First-principles data

Formula; Space group; System; Theory; Remark; Result
tetragonal AlRe₂; I4/mmm; rhenium vacancy; RPBE + transition-state theory with r²SCAN vibrations; "the same calculation in r2SCAN missed its lab check on diffusion in compounds; the path's top is no true saddle, so the barrier is a little low"; log10 of the defect's own diffusion coefficient in cm²/s at 300 °C (along c) -31.0
CaSi; Cmcm; Si vacancy; PBEsol + transition-state theory with r²SCAN vibrations; "the same calculation in r2SCAN missed its lab check on diffusion in compounds; a lower path may exist"; log10 of the defect's own diffusion coefficient in cm²/s at 300 °C (along b) -29.5
the Ir adatom on fcc Ir(311); -; ideal cut; r²SCAN + transition-state theory with r²SCAN vibrations; "this method missed its lab check; uses lower magnetic states in which it wasn't relaxed"; "log10 of the defect's own diffusion coefficient in cm²/s at 300 °C (across [0-11]) -15.5; log10 of the surface mass-transport diffusivity δD in cm³/s at 100 °C (across [0-11]) -38.0; log10 of the surface mass-transport diffusivity δD in cm³/s at 300 °C (across [0-11]) -28.0; log10 of the surface mass-transport diffusivity δD in cm³/s at 400 °C (across [0-11]) -25.2"
NiSi2; Fm-3m; Si vacancy; r²SCAN + transition-state theory with r²SCAN vibrations; this method missed its lab check on diffusion in compounds; log10 of the defect's own diffusion coefficient in cm²/s at 300 °C -13.6
orthorhombic yttrium monosilicide (YSi); Cmcm; yttrium-on-silicon-site plus silicon monovacancy pair; PBEsol + transition-state theory with r²SCAN vibrations; the same calculation in r2SCAN missed its lab check on diffusion in compounds; log10 of the defect's own diffusion coefficient in cm²/s at 300 °C (along a) -32.0
Sc_ad on Sc/Si-terminated ScSi(010) (CrB type); -; bulk-terminated, minimum-surface-energy termination; r²SCAN + transition-state theory with r²SCAN vibrations; "this method missed its lab check on pure metals' adatoms; uses lower magnetic states in which it wasn't relaxed"; "log10 of the defect's own diffusion coefficient in cm²/s at 300 °C (along [001]) -4.6; log10 of the surface mass-transport diffusivity δD in cm³/s at 100 °C (along [001], stoichiometric crystal) -49.7; log10 of the surface mass-transport diffusivity δD in cm³/s at 300 °C (along [001], stoichiometric crystal) -35.5; log10 of the surface mass-transport diffusivity δD in cm³/s at 400 °C (along [001], stoichiometric crystal) -31.6"
orthorhombic titanium disilicide (TiSi₂); Cmcm; titanium vacancy; PBEsol + transition-state theory with r²SCAN vibrations; "the same calculation in r2SCAN missed its lab check on diffusion in compounds; a lower path may exist"; log10 of the defect's own diffusion coefficient in cm²/s at 300 °C (along c) -35.1
hexagonal tantalum disilicide (TaSi₂); P6₂22; interstitial tantalum; PBEsol + transition-state theory with r²SCAN vibrations; "the same calculation in r2SCAN missed its lab check on diffusion in compounds; a lower path may exist"; log10 of the defect's own diffusion coefficient in cm²/s at 300 °C (in the basal plane) -8.8
aluminum adatom on a (111)-oriented, Al-terminated surface of CsCl-structure NiAl; -; bulk-terminated, minimum-surface-energy termination; RPBE + transition-state theory with r²SCAN vibrations; "the same calculation in r2SCAN missed its lab check on pure metals' adatoms; this ideal face wouldn't be stable in equilibrium"; "log10 of the defect's own diffusion coefficient in cm²/s at 300 °C -7.4; log10 of the surface mass-transport diffusivity δD in cm³/s at 100 °C (stoichiometric crystal) -23.4; log10 of the surface mass-transport diffusivity δD in cm³/s at 300 °C (stoichiometric crystal) -18.4; log10 of the surface mass-transport diffusivity δD in cm³/s at 400 °C (stoichiometric crystal) -17.0"
orthorhombic nickel monosilicide (NiSi); Pnma; paired Ni and Si vacancies; r²SCAN + transition-state theory with r²SCAN vibrations; this method missed its lab check on diffusion in compounds; log10 of the defect's own diffusion coefficient in cm²/s at 300 °C (along b) -9.8
tetragonal tantalum trialuminide (Al₃Ta); I4/mmm; aluminum-on-tantalum-site plus tantalum monovacancy pair, Strukturbericht D0_22; r²SCAN + transition-state theory with r²SCAN vibrations; this method missed its lab check on diffusion in compounds; log10 of the defect's own diffusion coefficient in cm²/s at 300 °C (along c) -50.1
Rh surface vacancy on CsCl-structured RhAl(110) with mixed Al–Rh termination; -; unreconstructed surface; r²SCAN + transition-state theory with r²SCAN vibrations; this method missed its lab check on pure metals' adatoms; "log10 of the defect's own diffusion coefficient in cm²/s at 300 °C (across [001]) -26.0; log10 of the surface mass-transport diffusivity δD in cm³/s at 100 °C (across [001], stoichiometric crystal) -60.7; log10 of the surface mass-transport diffusivity δD in cm³/s at 300 °C (across [001], stoichiometric crystal) -42.9; log10 of the surface mass-transport diffusivity δD in cm³/s at 400 °C (across [001], stoichiometric crystal) -37.9"
Zr3Al; Pm-3m; Zr vacancy; PBEsol + transition-state theory with r²SCAN vibrations; the same calculation in r2SCAN missed its lab check on diffusion in compounds; log10 of the defect's own diffusion coefficient in cm²/s at 300 °C -10.5
tetragonal ditantalum silicide (Ta₂Si); I4/mcm; paired Ta and Si vacancies; r²SCAN + transition-state theory with r²SCAN vibrations; this method missed its lab check on diffusion in compounds; log10 of the defect's own diffusion coefficient in cm²/s at 300 °C (in the basal plane) -15.3
hexagonal niobium disilicide (NbSi₂); P6₂22; interstitial niobium; PBEsol + transition-state theory with r²SCAN vibrations; the same calculation in r2SCAN missed its lab check on diffusion in compounds; log10 of the defect's own diffusion coefficient in cm²/s at 300 °C (along c) -9.4
Al adatom on the (311) surface of fcc Al; -; unreconstructed surface; r²SCAN + transition-state theory with an assumed prefactor; "this method missed its lab check; no saddle was resolved above the path's highest minimum; the saddle point is unconfirmed"; "log10 of the defect's own diffusion coefficient in cm²/s at 300 °C (along [0-11]) -5.6; log10 of the surface mass-transport diffusivity δD in cm³/s at 100 °C (along [0-11]) -18.2; log10 of the surface mass-transport diffusivity δD in cm³/s at 300 °C (along [0-11]) -15.6; log10 of the surface mass-transport diffusivity δD in cm³/s at 400 °C (along [0-11]) -14.8"
single Al adatom on the mixed Al–Au-terminated P21/m AuAl(10-1) surface; -; lowest-energy termination of the ideal cut, indices refer to the β = 92° cell; PBEsol + transition-state theory with r²SCAN vibrations; "the same calculation in r2SCAN missed its lab check on pure metals' adatoms; may depend on the cell's size; this ideal face wouldn't be stable in equilibrium"; log10 of the defect's own diffusion coefficient in cm²/s at 300 °C (along [010]) -4.0
the Si vacancy on Rh-terminated Pnma Rh2Si(100); -; ideal cut, lowest-energy termination; PBEsol + transition-state theory with r²SCAN vibrations; the same calculation in r2SCAN missed its lab check on pure metals' adatoms; "log10 of the defect's own diffusion coefficient in cm²/s at 300 °C (across [010]) -20.8; log10 of the surface mass-transport diffusivity δD in cm³/s at 100 °C (across [010], stoichiometric crystal) -51.1; log10 of the surface mass-transport diffusivity δD in cm³/s at 300 °C (across [010], stoichiometric crystal) -36.2; log10 of the surface mass-transport diffusivity δD in cm³/s at 400 °C (across [010], stoichiometric crystal) -32.1"
Al vacancy on Al/Au-terminated fluorite AuAl2(110); -; unreconstructed surface; RPBE + transition-state theory with r²SCAN vibrations; "the same calculation in r2SCAN missed its lab check on pure metals' adatoms; this ideal face wouldn't be stable in equilibrium"; "log10 of the defect's own diffusion coefficient in cm²/s at 300 °C (across [-110]) -4.9; log10 of the surface mass-transport diffusivity δD in cm³/s at 100 °C (across [-110], stoichiometric crystal) -20.3; log10 of the surface mass-transport diffusivity δD in cm³/s at 300 °C (across [-110], stoichiometric crystal) -16.8; log10 of the surface mass-transport diffusivity δD in cm³/s at 400 °C (across [-110], stoichiometric crystal) -15.9"
orthorhombic lutetium monosilicide (LuSi); Cmcm; lutetium-on-silicon-site plus silicon monovacancy pair; PBEsol + transition-state theory with r²SCAN vibrations; the same calculation in r2SCAN missed its lab check on diffusion in compounds; log10 of the defect's own diffusion coefficient in cm²/s at 300 °C (along c) -20.9
tetragonal niobium trialuminide (Al₃Nb); I4/mmm; interstitial aluminum, Strukturbericht D0_22; RPBE + transition-state theory with r²SCAN vibrations; the same calculation in r2SCAN missed its lab check on diffusion in compounds; log10 of the defect's own diffusion coefficient in cm²/s at 300 °C (in the basal plane) -11.0
tetragonal CaAl₄; I4/mmm; calcium-on-aluminum-site plus aluminum monovacancy pair; r²SCAN + transition-state theory with r²SCAN vibrations; this method missed its lab check on diffusion in compounds; log10 of the defect's own diffusion coefficient in cm²/s at 300 °C (in the basal plane) -14.8
Al adatom on Al/Ni-terminated D513 Ni2Al3(01-11); -; bulk-terminated, minimum-surface-energy termination; PBEsol + transition-state theory with r²SCAN vibrations; "the same calculation in r2SCAN missed its lab check on pure metals' adatoms; this ideal face wouldn't be stable in equilibrium"; "log10 of the defect's own diffusion coefficient in cm²/s at 300 °C (across [100]) -7.2; log10 of the surface mass-transport diffusivity δD in cm³/s at 100 °C (across [100], stoichiometric crystal) -21.8; log10 of the surface mass-transport diffusivity δD in cm³/s at 300 °C (across [100], stoichiometric crystal) -17.5; log10 of the surface mass-transport diffusivity δD in cm³/s at 400 °C (across [100], stoichiometric crystal) -16.3"
Cu surface vacancy on C2/m CuAl(20-1) with Al/Cu termination; -; ideal cut, cell with β = 125°; RPBE + transition-state theory with r²SCAN vibrations; "the same calculation in r2SCAN missed its lab check on pure metals' adatoms; a lower path may exist; a lower form of the defect may exist; another, rearranged cut of this plane is lower; this ideal face wouldn't be stable in equilibrium"; "log10 of the defect's own diffusion coefficient in cm²/s at 300 °C (across [0-10]) -10.4; log10 of the surface mass-transport diffusivity δD in cm³/s at 100 °C (across [0-10], stoichiometric crystal) -26.6; log10 of the surface mass-transport diffusivity δD in cm³/s at 300 °C (across [0-10], stoichiometric crystal) -20.0; log10 of the surface mass-transport diffusivity δD in cm³/s at 400 °C (across [0-10], stoichiometric crystal) -18.1"